Calculated properties

Mo₃₆Si₅₄C₁₀ as a non-crystalline solid, quenched from the melt
functional: PBEsol
remark: some light atoms bonded to each other; a learned potential made the glass
minimum C–C pair distance r_min: 1.38 Å
smallest distance between carbon and molybdenum atoms: 1.99 Å
smallest distance between carbon and silicon atoms: 1.79 Å
minimum Mo–Mo pair distance r_min: 2.57 Å
smallest distance between molybdenum and silicon atoms: 2.30 Å
minimum Si–Si pair distance r_min: 2.33 Å